First-principles data

[DFT (r2SCAN)] BCAO (BaCo2(AsO4)2) [R-3, rhombohedral] (remark: the magnetic order is undecided): largest atomic moment = 2.57 μB, magnetisation = 0.41 T, lead of parallel spins over the best other order = 0.0 meV per magnetic atom [experiment: ordered moment = 2.9 μB (single crystal, for Co, 4.2 K, helimagnetic, moments in (001) plane, neutron diffraction)]
[DFT (r2SCAN)] Y2CoIn [P4/mmm, tetragonal]: formation energy = -0.40 eV/atom
[r2SCAN+U] Sr6Fe4O13 [Cmmm, orthorhombic]: largest atomic moment = 3.80 μB, magnetisation = 0.00 T, lead of parallel spins over the best other order = -16 meV per magnetic atom
[DFT (r2SCAN)] Ni18SiSb17 [Cm, monoclinic]: magnetic moment = 0.00 μB/atom
[DFT (r2SCAN)] VMoC [P3m1, trigonal]: theoretical band gap = 0.00 eV [experiment: VMoC (hexagonal): band gap = 0 eV (a metal, no gap)]
[DFT (r2SCAN)] Ag8In3O6 [P-3]: volume = 14.6 Å³/atom
[DFT (r2SCAN)] La4AlN3 [I4mm]: density = 6.25 g/cm³, energy above competing phases = 31 meV/atom, cohesive energy = 5.45 eV/atom, states at Fermi level = 0.37 per eV per atom
[r2SCAN+rVV10] KHgB2CN [Cm, monoclinic] (remark: the magnetic order is undecided): magnetic moment = 0.04 μB/atom